Simulation summary

## m-HfO2, complex of magnesium replacing hafnium and tin replacing hafnium, charge -1, spin 1/2, about C1 symmetry, nucleus: Hf with 7 O at 2.03 to 2.21 Å, 2.17 Å from the atom with the most spin
HSE06 results
remark: this charge is never the stable one; the isotropic part lacks core polarization
principal ¹⁷⁷Hf hyperfine value (smallest in size): -18.4 MHz
principal ¹⁷⁷Hf hyperfine value (middle in size): -19.1 MHz
principal ¹⁷⁷Hf hyperfine value (largest in size): -21.3 MHz